Computed values

## MgBa₃Li [Pmc2₁, #26]
GGA-PBEsol results
bulk modulus: 11 GPa

## Ni₂Te₄Br [R-3m, #166]
r2SCAN+rVV10 results
bulk modulus: 54 GPa

## Ga₆Sr₅O₁₄ [P2₁/c, #14]
r2SCAN+rVV10 results
bulk modulus: 100 GPa

## InSbS2 [R-3m]
r2SCAN+rVV10 results
bulk modulus: 67 GPa

## SnHf₃O₈ [P1, #1]
r²SCAN results
bulk modulus: 215 GPa

## TiLaN₂ [Pmmn, #59]
r²SCAN results
bulk modulus: 170 GPa

## Pd₄Ca₃As₄ [Immm, #71]
r²SCAN results
bulk modulus: 86 GPa

## CuY₃O₆ [P-1, #2]
r²SCAN results
bulk modulus: 151 GPa